First-principles data

Ag_Al at the Σ3 (111)[1-10] STGB in CsCl-type RuAl, Γ = 1/0.62 atoms/nm²
functional: r2SCAN
remark: not checked against measurements
energy of the solute at its most stable segregation site minus that on a substitutional site in bulk RuAl: -1.33 eV